Formula & Space group & Case & Theory & Remark & Result \\
\hline
Cs$_2$Li$_2$ThTe$_4$ & C2/m & - & r²SCAN+rVV10 & without LO-TO splitting & highest-frequency Γ mode without LO–TO splitting 328 cm⁻¹ \\
β-pentalithium aluminate & - & - & r2SCAN & - & root-mean-square displacement of lithium atoms along a at 298 K 0.107 Å; rms displacement of Li along the b axis at 298 K 0.103 Å; rms thermal displacement of Li atoms parallel to c at 298 K 0.098 Å; root-mean-square displacement of aluminum atoms along a at 298 K 0.067 Å; rms displacement of Al along the b axis at 298 K 0.066 Å; rms thermal displacement of Al atoms parallel to c at 298 K 0.069 Å \\
PbZr3O4F6 & Fm-3m & at 300 K & r2SCAN & - & lattice thermal conductivity κ$_L$ 2.7 W/(m·K); k$_L$ (no isotope scattering) 2.7 W/(m·K); phonon thermal conductivity for a grain size of 100 nm 2.4 W/(m·K); lattice contribution to the thermal diffusivity 0.94 mm²/s; heat capacity at constant volume (C$_v$) 2.86 MJ/(m³ K); heat-capacity-weighted anharmonic phonon linewidth as a percentage of frequency 2.3 \\
mercury(II) tetrathiocyanatocobaltate(II) (HgCo(SCN)$_4$) & I$\bar{4}$ & - & r2SCAN & - & c$_v$ at 298 K 0.528 kJ/(kg K) \\
Ca$_6$CoN$_5$ & P6$_3$/mcm & - & r2SCAN & - & calculated energy band gap 0.90 eV \\
MgCuAs & P4/nmm & T = 300 K & r2SCAN & - & cutoff frequency for 50% of the phonon heat transport in 100 nm grains 58 cm⁻¹; cutoff frequency for 90% of the phonon heat transport in 100 nm grains 206 cm⁻¹ \\
BiAs$_2$S$_4$ & P1 & hole carriers & HSE06 + SOC & - & Seebeck coefficient (1e+18 cm⁻³ doping, 900 K) 696 uV/K; Seebeck coefficient (1e+19 cm⁻³ doping, 900 K) 506 uV/K; Seebeck coefficient (1e+20 cm⁻³ doping, 900 K) 310 uV/K; Seebeck coefficient (1e+21 cm⁻³ doping, 900 K) 124 uV/K \\
InPO4 & Pnma & holes & r²SCAN + SOC & - & peak thermoelectric power factor per relaxation time at 300 K 23 ×10¹⁰ W/(m K² s); peak thermoelectric power factor per relaxation time at 600 K 35 ×10¹⁰ W/(m K² s); peak thermoelectric power factor per relaxation time at 900 K 35 ×10¹⁰ W/(m K² s) \\
NaTbS$_2$ & R$\bar{3}$m & T = 300 K & r2SCAN & - & cutoff frequency for 50% of the phonon heat transport in 100 nm grains 78 cm⁻¹; cutoff frequency for 90% of the phonon heat transport in 100 nm grains 153 cm⁻¹ \\
indium orthotantalate (InTaO$_4$) & C2/m & negative charge carriers (e⁻) & HSE06 + SOC & - & peak thermoelectric power factor per relaxation time at 300 K 3.3 ×10¹⁰ W/(m K² s); peak thermoelectric power factor per relaxation time at 600 K 8.6 ×10¹⁰ W/(m K² s); peak thermoelectric power factor per relaxation time at 900 K 15 ×10¹⁰ W/(m K² s) \\
Al$_9$CrO$_{12}$(BO$_3$)$_2$ & P1 & - & r²SCAN+U and HSE06 & signs depend on the cell's orientation & piezoelectric stress coefficient e$_{21}$ -0.02 C/m2; piezoelectric stress coefficient e$_{22}$ -0.12 C/m2; piezoelectric stress coefficient e$_{23}$ 0.11 C/m2; piezoelectric stress coefficient e$_{24}$ -0.01 C/m2; piezoelectric stress coefficient e$_{25}$ -0.01 C/m2; piezoelectric stress coefficient e$_{26}$ 0.00 C/m2 \\
SrCu$_3$Mn$_4$O$_{12}$ & Im$\bar{3}$ & - & r²SCAN+U & - & average phonon frequency of the Sr atoms 186 cm⁻¹; average phonon frequency of the Cu atoms 217 cm⁻¹; average phonon frequency of the Mn atoms 314 cm⁻¹; average phonon frequency of the O atoms 453 cm⁻¹ \\
Li$_5$GaS$_4$ & P2$_1$/m & - & r2SCAN & - & mean Li on-site force constant 40 N/m; mean Ga on-site force constant 193 N/m; mean S on-site force constant 112 N/m \\
Pb$_3$TiO$_5$ & P2$_1$ & negative charge carriers (e⁻) & HSE06 + SOC & - & Seebeck coefficient (1e+18 cm⁻³ doping, 300 K) -604 uV/K; Seebeck coefficient (1e+19 cm⁻³ doping, 300 K) -408 uV/K; Seebeck coefficient (1e+20 cm⁻³ doping, 300 K) -220 uV/K; Seebeck coefficient (1e+21 cm⁻³ doping, 300 K) -60 uV/K \\
Zr$_2$NiRuBi$_2$ & I$\bar{4}$2d & T = 600 K & r2SCAN & - & cutoff frequency for 50% of the phonon heat transport in 100 nm grains 62 cm⁻¹; cutoff frequency for 90% of the phonon heat transport in 100 nm grains 148 cm⁻¹ \\
Cu$_2$MnSiS$_4$ & I$\bar{4}$2m & - & r²SCAN and PBEsol+U & - & total (electronic + ionic) dielectric constant 9.6 \\